compound & symmetry & method & valence-band separation E$_{v1}$ − E$_{v2}$ [eV] \\
\hline
IRa$_{2}$Sb & R$\bar{3}$m & r2SCAN+rVV10 & 0.00 \\
SrPdO2 & Cmcm & DFT (r2SCAN) & 0.71 \\
CdCl$_{4}$CsRb & I4mm & r2SCAN+rVV10 & 0.00 \\
BaZnMo2O8 & P-3m1 & DFT (r2SCAN) & 0.03 \\
C15H8F5NO3 & P21 & r2SCAN+rVV10 & 0.00 \\
Cd2PdBr8 & C2/m & r2SCAN+rVV10 & 0.00 \\
AgAlSe$_{4}$Zn$_{2}$ & I$\bar{4}$2m & DFT (r2SCAN) & 0.04 \\
Ca$_{4}$GaSb & Pnma & DFT (r2SCAN) & 0.00 \\
Li6OF4 & Cmcm & DFT (r2SCAN) & 0.00 \\
IO$_{8}$ScTl$_{2}$ & Cmmm & DFT (r2SCAN) & 0.24 \\
KNa4SnSb3 & P21/c & r2SCAN+rVV10 & 0.00 \\
K2SeI2Br4 & I4/m & r2SCAN+rVV10 & 0.00 \\
BeSnCl4 & Pmn21 & r2SCAN+rVV10 & 0.03 \\
O$_{6}$Rb$_{3}$Sr$_{2}$Ta & C2/m & DFT (r2SCAN) & 0.01 \\
benitoite-type BaO$_{9}$Si$_{3}$Zr & - & DFT (r2SCAN) & 0.10 \\
C$_{12}$H$_{18}$N$_{8}$O$_{2}$ & P$\bar{1}$ & r2SCAN+rVV10 & 0.10 \\
As$_{2}$Pd & C2/c & DFT (r2SCAN) & 0.38 \\
I$_{2}$Yb & P$\bar{3}$m1 & r2SCAN+rVV10 & 0.00 \\
Ag$_{2}$K$_{2}$S$_{4}$Ti & C222 & r2SCAN+rVV10 & 0.37 \\
Tl2Pt2O7 & Fd-3m & DFT (r2SCAN) & 0.00 \\
GeIrSe & P2$_{1}$/c & DFT (r2SCAN) & 0.31 \\
Bi$_{2}$CoIrZr$_{2}$ & Pm & DFT (r2SCAN) & 0.00 \\
Cs2Ba(O2)2 & I-42d & DFT (r2SCAN) & 0.00 \\
C$_{5}$H$_{11}$Cl$_{2}$O$_{3}$V & P$\bar{1}$ & r2SCAN+rVV10 & 0.00 \\
MgAgAs-type ErPdSb & - & DFT (r2SCAN) & 0.00 \\
Mg$_{2}$N$_{4}$TiZr & P2/m & DFT (r2SCAN) & 0.00 \\
F$_{7}$K$_{3}$Se & P4/mbm & DFT (r2SCAN) & 0.00 \\
CdCl$_{4}$In$_{2}$ & Pbam & r2SCAN+rVV10 & 0.50 \\
BiGaTe$_{3}$ & P2$_{1}$/m & r2SCAN+rVV10 & 0.32 \\
CsMgAsO$_{4}$·6H$_{2}$O & F$\bar{4}$3m & DFT (r2SCAN) & 0.00 \\
Bi$_{4}$Cu$_{3}$Sc$_{3}$ & I$\bar{4}$3d & DFT (r2SCAN) & 0.00 \\
Ba$_{2}$CrN$_{3}$ & P$\bar{1}$ & DFT (r2SCAN) & 1.13 \\